DFT results

Calculations on interstitial Co complexed with a substitutional Zn impurity in diamond cubic Si (charge-state-specific ground-state geometry) with r2SCAN meta-GGA (remark: the spin is unsure) yield a minimum principal component of the elastic dipole tensor for q = 0 (positive = expansive) of -3.9 eV, a P<sub>2</sub> (q = 0), elastic dipole tensor eigenvalue with P<sub>1</sub> ≤ P<sub>2</sub> ≤ P<sub>3</sub> (positive for expansion) of 2.3 eV and a highest principal component of the elastic dipole tensor, P<sub>max</sub> (charge state 0, positive for expansion of the host) of 6.2 eV.